DFT results

* intermetallic RhPt₂Bi₄ (space group C2/m), (001)-oriented surface, thickness t = 6.1 Å: HSE06 calculated band gap 0.00 eV
* intermetallic Ni₆Mn₅Fe (space group C2/m): HSE06 calculated band gap 0.00 eV
* Mg₂C₃ (magnesium carbide) (space group C2/m), (010)-oriented surface, thickness t = 14.0 Å: HSE03 calculated band gap 2.28 eV
* Ca₂N₂I (space group C2/c), (010)-oriented surface, thickness t = 8.1 Å: optPBE-vdW calculated band gap 0.45 eV
* intermetallic RuPt₂Ni₂Al₅ (space group P4mm): HSEsol+SOC calculated band gap 0.00 eV
* Hf₄AuGaN₂ (hafnium gold gallium nitride) (space group P6̄m2), (112̄0)-oriented surface, thickness t = 4.8 Å: HSE06 calculated band gap 0.00 eV
* Mn₃Si₄ (manganese silicide) (space group I4/mmm), (001)-oriented surface, thickness t = 9.2 Å: HSEsol calculated band gap 0.00 eV
* Ga₃Al₂As₅ (gallium aluminum arsenide) (space group I4̄m2), (100)-oriented surface, thickness t = 4.0 Å: HSE03 calculated band gap 2.27 eV; vs lab value: Al0.40Ga0.60As (alloy, F-43m): band gap 1.92 eV (film, 296 K, band-edge photoluminescence peak energy, composition by AES)
* intermetallic La₃Pd, slab model of the (100) surface, ~7 Å thick, outermost La replaced by Y: HSE06 calculated band gap 0.00 eV
* MgNi₂Te₃ (magnesium nickel telluride) (space group P6₃22): LDA calculated band gap 0.00 eV
* Cd₂Ge₂PAs₃ (space group C2): GW (G₀W₀@r²SCAN) calculated band gap 0.75 eV
* KNaZnCdBiSb (space group Cm): HSE06 calculated band gap 0.00 eV
* Pt₄S₂Se₃Te₃ (space group Cm), atomically thin sheet, 1L: HSE06+D3(BJ) calculated band gap 0.59 eV
* Ga3Al2P4Sb (space group Cm): B3LYP (remark: doubtful: the result may owe much to the strain of another method's geometry) calculated band gap 0.58 eV
* Ba₂PdS (barium palladium sulfide) (space group Imma): vdW-DF-cx calculated band gap 0.25 eV
* MgTiIrGa (space group F-43m), (110) surface, 19.7 Å film: HSEsol+SOC calculated band gap 0.00 eV
* Ti₄CO₅ (space group C2/m), (100)-oriented surface, thickness t = 18.3 Å: OFR2 calculated band gap 0.00 eV
* CaV₂O₆ (calcium vanadium oxide) (space group C2/m): HSE06 calculated band gap 4.55 eV
* MoFePtNi, (100) film, about 7 Å thick, with Ru for the outermost Fe: r2SCAN (remark: doubtful) calculated band gap 0.00 eV
* intermetallic Ti₅In₂Sn (space group I4/mmm): PBEsol calculated band gap 0.00 eV
* intermetallic MgZr₂Au₃, slab model of the (101) surface, approximately 12 Å in thickness, {301}-oriented in the parent tetragonal frame, silver in place of the outermost gold: optPBE-vdW calculated band gap 0.00 eV
* BaSrW₂O₈ (barium strontium tungsten oxide) (space group I4̄m2), (100)-oriented surface, thickness t = 11.8 Å: HSE06 calculated band gap 6.06 eV
* intermetallic La₃RhAl₃Sn₂ (space group P6̄2m), (101̄0)-oriented surface, thickness t = 12.9 Å: HSE06 calculated band gap 0.00 eV
* Mg₃La₄Ge (magnesium lanthanum germanide) (space group P4/mmm), (110)-oriented surface, thickness t = 13.9 Å: HSE12s calculated band gap 0.00 eV